First-principles data

Task: estimate the LAK result for an As dopant on a S site (As_S) (next to 1 Th) in Cs2BaThS4 (#10) (25% As doping) (remark: doubtful).
Answer: net spin moment of the cell 1 μB and largest spin moment on one atom 0.357 μB